Task: estimate the r2SCAN with hybrid band edges result for a-Si₀.₈Sn₀.₂O₂ in contact with 4H-SiC (remark: a learned potential made the glass; this method failed a lab check: barrier for electrons).
Answer: CBO (insulator minus the semiconductor) 0.933 eV

Q: What does r2SCAN+rVV10 give for the Ga(010)/LaScO₃(100) interface?
A: The interface distance d_int is 1.77 Å.

Q: What does DFT (r2SCAN) give for a HfRh/AlN(101̄0) Schottky contact?
A: The specific interfacial energy is 1.66 J/m².

Q: What does r2SCAN+rVV10 give for a film of cubic LaAlO₃(110) (distorted by relaxation) on Ir(110) (remark: this method missed its lab check)?
A: The out-of-plane electronic dielectric constant of the film is 4.47.